Within r²SCAN, Mo2V6Ti [C2/m] is found to have an E_form of -0.05 eV/atom.
Sr3MgBr8 [C222] was studied in r2SCAN+rVV10, where its E_form equals -2.16 eV/atom.
Within r²SCAN, In3Ir2Y2 [C2/m] is found to have an E_form of -0.71 eV/atom.
ReAcH9 [P63/mmc] was studied in r²SCAN, where its E_form equals -0.27 eV/atom.